Computed values

SnGe6 (R-3m), neutral H interstitial, 42-atom cell / r2SCAN / D(E) averaged from about 0.4 eV below to about 0.4 eV above EF 0.095 states/eV per atom
monoclinic Hf2ZrAgN (P2/m, no. 10), arsenic on the nitrogen site (As_N), 1 out of 6 / r2SCAN+SOC / D(E) averaged from about 0.4 eV below to about 0.4 eV above EF 0.515 states/eV per atom
Ta2WVS8 (P3m1), As substituting for S (site 6 of 8), 1 in 24 / r2SCAN+D3(BJ) / D(E) averaged from about 0.4 eV below to about 0.4 eV above EF 0.385 states/eV per atom / spin polarisation in the vicinity of the Fermi level -19.13 % / total magnetic moment per cell 7.194 Bohr magnetons / largest local magnetic moment (spin contribution) 1.018 Bohr magnetons
tetragonal TiNbGe (P4/nmm, no. 129) / r2SCAN+rVV10 / D(E) averaged from about 0.4 eV below to about 0.4 eV above EF 0.642 states/eV per atom
Y6FeSb2 (P-62m), Sn substituting for Sb, 25% Sn / r2SCAN / D(E) averaged from about 0.4 eV below to about 0.4 eV above EF 0.793 states/eV per atom / spin polarisation in the vicinity of the Fermi level 1.01 % / total magnetic moment per cell 2.238 Bohr magnetons / largest local magnetic moment (spin contribution) 2.540 Bohr magnetons
YbPtSb (F-43m), neutral Pt-on-Yb antisite, 24-atom cell / HSE06 / D(E) averaged from about 0.4 eV below to about 0.4 eV above EF 1.066 states/eV per atom
orthorhombic Sn2SSe2Te (Imm2, no. 44), antimony on the tin site (Sb_Sn) (next to 1 S, 3 Se and 2 Te), 1 out of 12 / r2SCAN+SOC / D(E) averaged from about 0.4 eV below to about 0.4 eV above EF 0.175 states/eV per atom
Mg4LaY (F-43m) / MS0 / D(E) averaged from about 0.4 eV below to about 0.4 eV above EF 0.943 states/eV per atom
rhombohedral Y2Ir3Rh (R-3m, no. 166) / LDA / D(E) averaged from about 0.4 eV below to about 0.4 eV above EF 0.752 states/eV per atom
rhombohedral Zn6InGa8 (R-3, no. 148) / PBEsol+D3 (remark: doubtful) / D(E) averaged from about 0.4 eV below to about 0.4 eV above EF 0.360 states/eV per atom
tetragonal Mg2AgGa8 (P4/mmm, no. 123), neutral gallium-on-magnesium antisite (Ga_Mg), 33 atoms per supercell / HSE03 / D(E) averaged from about 0.4 eV below to about 0.4 eV above EF 0.337 states/eV per atom
Ti5Co2 (C2/c), neutral Co-on-Ti antisite (13-fold site), 28-atom cell / LDA (remark: doubtful: the average over energy may be far from the value at the Fermi level itself, and can even change the other way) / D(E) averaged from about 0.4 eV below to about 0.4 eV above EF 1.087 states/eV per atom